Computed values

formula  symmetry  case  functional  result  experiment
InGaPAs  R3m  +2.4% biaxial strain in the (0001) plane, other dimensions held  GFN1-xTB (tight binding)  lowest optical phonon at the zone centre (negative if imaginary) 43.14 cm⁻¹  -
NbTaC2  P-6m2, no. 187  at the lattice parameters of TaNbN2  PBEsol  lowest optical phonon at the zone centre (negative if imaginary) 144.5 cm⁻¹  -
GaIn3N4  P-43m, no. 215  -  MACE-MPA-0 (machine-learned potential)  lowest optical phonon at the zone centre (negative if imaginary) 115.5 cm⁻¹  -
Pb8SSe4Te3  P3m1, no. 156  -  PET-OMat-S (machine-learned potential)  lowest optical phonon at the zone centre (negative if imaginary) 13.84 cm⁻¹  -
AlIn2Sb3  P3m1, no. 156  -  PBE  lowest optical phonon at the zone centre (negative if imaginary) 23.34 cm⁻¹  -
beryllium  P6_3/mmc, no. 194  (0001)-plane biaxial strain: +1.6%  optB86b-vdW  lowest optical phonon at the zone centre (negative if imaginary) 458.2 cm⁻¹  -
ScSbSe2Te  R3m  -  PET-OMAD-S+D3(BJ) (machine-learned potential)  lowest optical phonon at the zone centre (negative if imaginary) 55.68 cm⁻¹  -
Ga4PAs2Sb  Pm, no. 6  at the lattice parameters of In4PAs2Sb  PET-MAD-S 1.6 (machine-learned potential)  lowest optical phonon at the zone centre (negative if imaginary) 69.33 cm⁻¹  -
beryllia  P4_2/mnm, no. 136  (001)-plane biaxial strain: +1%  PBEsol  lowest optical phonon at the zone centre (negative if imaginary) 186.0 cm⁻¹; mean electronic relative permittivity 3.046  unstrained BeO (wurtzite, P63mc): electronic permittivity 2.95
FeRuY2Si2  P-4m2, no. 115  -  PET-OMat-S (machine-learned potential)  lowest optical phonon at the zone centre (negative if imaginary) 121.6 cm⁻¹  -
W3NbS7Se  P3m1, no. 156  -  GFN1-xTB (tight binding)  lowest optical phonon at the zone centre (negative if imaginary) 12.14 cm⁻¹  -
SrBaTe2O6  Pm, no. 6  -  SevenNet-l3i5+D3(BJ) (machine-learned potential)  lowest optical phonon at the zone centre (negative if imaginary) 28.74 cm⁻¹  -